Simulation summary

| Compound | Case | Method | E_form (EF at midgap) [eV] |
|---|---|---|---|
| α-cristobalite germanium(IV) oxide | O interstitial, at the chemical potential limit most favorable to the defect | r²SCAN with HSE06 band edges | 2.96 |